r2SCAN+D3(BJ) predicts that Pt4SSe4Te3 [#6] (under +1.2% shear between [010] and [001]) (remark: doubtful) has an electronic DOS in a window of about ±0.4 eV centered on the Fermi energy of 0.256 states/eV per atom.

DFT-PBEsol predicts that Sn2Si4C3Ge3 [#8] ((010) plane strained biaxially by +1.2%) (remark: doubtful) has an electronic DOS in a window of about ±0.4 eV centered on the Fermi energy of 0.194 states/eV per atom.